When SnS$_2$O$_8$ (C2/m, No. 12) (at 2 GPa) is calculated with LDA (remark: doubtful), the directionally averaged hole effective mass (harmonic mean) is 5.284 m0.
We ran rVV10 on C$_2$H$_6$Cd (P2$_1$/c, No. 14) (at 2 GPa) (remark: doubtful) and found that its directionally averaged hole effective mass (harmonic mean) is 1.696 m0.